Calculated properties

## gas-phase dissociative electron attachment e⁻ + Ti(NMe2)4 → Ti(NMe2)3 + NMe2⁻
r²SCAN-D4//ωB97X-D3(BJ) results
remark: not checked against measurements
thermochemical threshold energy at 0 K: 2.93 eV

## free-standing β-Ga2O3 (100) slab (C2/m phase) with 6 cation layers, hkl for a 12.2 × 3.0 × 5.8 Å cell, 2×1 in-plane cell, +2 NH3 per face per 35 Å²
r²SCAN+rVV10 results
remark: the same calculation in HSE06 missed its lab check; some molecules are loosely bound and turn easily; sensitive to the arrangement of H; the k-mesh can miss a band edge
ionisation energy (from the bulk band edge, mean of both faces): 5.20 eV